Formula & Symmetry & Theory & Cell volume per atom [A^3/atom] \\
\hline
AgSb$_{3}$Sn$_{2}$ & Cc, no. 9 & r2SCAN+rVV10 & 34 \\